First-principles data

thermal ALD of Ir on Ir(111) from Ir(acac)3, then Zn(C2H5)2, doses: 10 Pa for 2 s then 100 Pa for 10 s, with 5 s purges, acac: acetylacetonate by a mean-field microkinetic model on RPBE//rev-vdW-DF2 (worse than guessing on published processes) (remark: this model missed its lab check; the model has no sink for the precursor's carbon, so any that stays limits growth; no growth of Ir, with solid C favoured; that may be false, as this functional puts deposition too far uphill) -> net GPC (Ir, 100 °C) 0.00 atoms/nm², net GPC (Ir, 200 °C) 0.00 atoms/nm², net GPC (Ir, 300 °C) 0.00 atoms/nm², net GPC (Ir, 400 °C) 0.00 atoms/nm²